Calculated properties

[rev-vdW-DF2//r²SCAN+rVV10] amorphous InGaZnO4 with 6.9 OH/nm², reaction O-SiH2(NHtBu)* + H2O → O-SiH2(OH)* + tBuNH2 (co-reactant's ligand exchange; following O-H* + SiH2(NHtBu)2 → O-SiH2(NHtBu)* + tBuNH2; the grafted Si is bonded to one O of the surface), slab model with a 1.16 nm² lateral cell (remark: r2SCAN+rVV10 missed its lab check on barriers; one patch of a glass that a learned potential made): ΔE‡ (from the adsorbed state) = 0.41 eV, transition-state energy relative to the separated reactants = -0.19 eV, reverse barrier from the adsorbed products = 0.62 eV, energetic span of the reaction path, desorption included (largest rise from any state to a later one) = 0.48 eV
[rev-vdW-DF2//r²SCAN+rVV10] hydroxylated (0001) surface of α-quartz SiO2 with 9.7 geminal Si-OH groups per nm², etch step (*O)SiF3 + PF5(g) → *OPF4 + SiF4(g) (PF5 breaking the last Si-O back bond; once the site has reacted with 1 HF), simulation box with 1.44 nm² in-plane area (remark: r2SCAN+rVV10 missed its lab check on barriers; includes a rearrangement after desorption; the saddle covers only part of the step): overall reaction barrier, taken as the greatest climb from any state to a later one on the energy profile including desorption = 3.09 eV